| Formula | Space group | Case | Method | Remark | Result |
|---|---|---|---|---|---|
| SrSb4O6Br2 | I4/mmm, tetragonal | -0.75% biaxial strain in the (001) plane | vdW-DF3-opt1 | - | energy relative to the unstrained structure 1.236 meV per atom; avg. in-plane stress (+ = tension) -1.401 GPa |
| MgHg5S2Te4 | P3m1 | +2.4% biaxial strain in the (0001) plane, other dimensions held | PBEsol | - | energy relative to the unstrained structure 10.29 meV per atom; avg. in-plane stress (+ = tension) 2.170 GPa |
| sinoite (disilicon dinitride oxide) | - | +3.6% shear strain between [100] and [001] | PBEsol | - | energy relative to the unstrained structure 2.739 meV per atom; shear stress 2.009 GPa |
| Ta3Os | Pm-3n, cubic | +0.75% uniaxial strain along [110] | MACE-MPA-0 (machine-learned potential) | - | energy relative to the unstrained structure 0.615 meV per atom; uniaxial tensile stress (negative in compression) 1.546 GPa |
| In2Ga3AlAs6 | C222, orthorhombic | +3% biaxial strain in the (001) plane | r2SCAN | - | energy relative to the unstrained structure 13.33 meV per atom; avg. in-plane stress (+ = tension) 2.823 GPa |
| Ti3Pd2PtIn3 | P-62m, hexagonal | +3.6% uniaxial strain along [0001] | HISS | doubtful | energy relative to the unstrained structure 6.833 meV per atom; uniaxial tensile stress (negative in compression) 2.939 GPa |
| PtPd2Au | P4/mmm, tetragonal | +3% biaxial strain in the (001) plane | r2SCAN | doubtful | energy relative to the unstrained structure 9.142 meV per atom |
| Ga4P2AsSb | P3m1, trigonal | +3% biaxial strain in the (0001) plane | r2SCAN | - | energy relative to the unstrained structure 19.80 meV per atom; avg. in-plane stress (+ = tension) 4.488 GPa |